First-principles data

| Compound | Symmetry | Case | Theory | Remark | Result |
|---|---|---|---|---|---|
| (100) lithium metagermanate surface | Cmc21, #36 | film thickness 9.6 Å | DFT-PBEsol | - | mean distance to the nearest neighbour 1.797 Å; distance between the film's outermost nuclei 7.929 Å; shortest distance between two atoms 1.716 Å |
| ordered Sr0.25Ca0.75O | R-3m, #166 | - | rigid-ion Morse (force field) | - | shear modulus (Hill average) 58.51 GPa; Young's modulus (Hill average) 148.5 GPa; elastic constant C11 179.5 GPa; elastic constant C12 60.34 GPa; elastic constant C13 79.86 GPa; elastic constant C33 163.2 GPa |
| iron nickel boride (Fe3NiB4) | Pm, #6 | - | DFT-PBEsol | - | formation energy -0.4 eV per atom |
| ordered AlSe0.5S0.5 | - | isolated sheet | DFT (r2SCAN) | - | highest zone-centre vibration of the computed cell 495.6 cm⁻¹ |
| ordered Ge0.25Si0.75 | P3m1, #156 | As_Ge defect, doped at 1 in 9, biaxially strained by -1.5% in the (0001) plane | DFT-PBE | - | calculated widest gap near the Fermi level 0.244 eV; calculated gap between filled and empty levels 0.000 eV |
| boron nitride | - | Se_N defect in a sheet, substituted fraction x = 1/16 | DFT-PBE | - | net spin moment of the cell 1 μB; largest spin moment on one atom 0.047 μB |
| ordered InSe0.5S0.5 | R3m, #160 | isolated sheet, N = 2 layers | HSE06@PBE | - | calculated band gap 1.8 eV |
| ordered Si0.5Ge0.5O2 | Cmmm, #65 | V_Ge[0] defect, 24-atom supercell at -2.25% (001) epitaxial strain, {001} in tetragonal indexing | DFT-PBEsol | - | mean outward shift of the defect site's first shell of neighbours 0.053 Å; largest shift of a host atom 0.120 Å |
| indium gallium arsenide (In5GaAs6) | Cm, #8 | - | DFT (r2SCAN) | - | calculated band gap 0.0 eV |
| SnSi5 | P3m1 | (11-20) surface, 7.9 Å film, hydrogen-capped | DFT (LDA) | doubtful: it includes the strain energy of another functional's geometry | surface energy relative to the bulk and H2 molecules 0.026 J/m² |
| magnesium cadmium zinc sulfide (Mg2CdZn2S5) | R3m, #160 | (11-20) slab, film thickness 5.9 Å | DFT-PBE | - | ionization potential 6.0 eV |
| TiGeSi | C2/c | (001) surface, 4.3 Å film | DFT (LDA) | - | work function 4.2 eV |
| SnCu | - | (10-10) film, about 7 Å thick, with Ta for the outermost Sn | RPBE | - | density of states within about 0.2 eV of the Fermi level 1.107 states/eV per atom |
| Na4SiGeS5O | Cm, #8 | - | PBEsol+D3(BJ) | - | mean electron effective mass 0.51 electron masses |
| lithium cadmium zinc fluoride (Li2CdZnF6) | R3, #146 | Pb_Li defect (3-fold site), substituted fraction x = 1/8 | PET-OMAD-S (machine-learned potential) | - | substitution energy 3.6 eV |
| Sc-Au-In compound ScAu2In | - | (110)-oriented slab, film thickness ~7 Å | AM05 | - | calculated band gap 0.0 eV |
| (110) zinc-blende indium(III) nitride surface | - | film thickness 7.1 Å | revPBE+D3(BJ) | - | ionization potential 5.1 eV |
| PtPdGeSi | P21/m, #11 | Ga_Ge defect, substituted fraction x = 1/8 | DFT-PBE | - | density of states within about 0.4 eV of the Fermi level 0.269 states/eV per atom |
| tantalum vanadium boride (Ta2VB6) | R-3m, #166 | v_V[0] defect, periodic cell with 36 atoms | DFT-PBE | - | density of states within about 0.4 eV of the Fermi level 0.336 states/eV per atom |
| niobium molybdenum nitride (Nb3MoN4) | Pmm2, #25 | V_Nb[0] defect (site 3 of 3), 32-atom simulation cell, with respect to the elemental phases | SevenNet-0 (machine-learned potential) | - | formation energy 2.0 eV |
| (11-20) In3PAsSb surface | P3m1, #156 | film thickness 6.5 Å | DFT-PBEsol | - | calculated band gap 0.4 eV |
| CoNiAl | P3m1 | - | MACE-MPA-0 (machine-learned potential) | - | elastic constant C44 69.24 GPa; Poisson's ratio (Hill average) 0.309; longitudinal speed of sound in a polycrystal 6.088 km/s; transverse speed of sound in a polycrystal 3.203 km/s; elastic Debye temperature 466.8 K |
| ruthenium nickel silicide (RuNiSi2) | Pmn21, #31 | (100) slab, film thickness 4.5 Å | r2SCAN+rVV10 | doubtful | work function 4.7 eV |
| WMoP3As | Cm | neutral As vacancy, 36-atom cell | DFT-PBE | - | mean outward shift of the defect site's first shell of neighbours -0.046 Å; largest shift of a host atom 0.197 Å |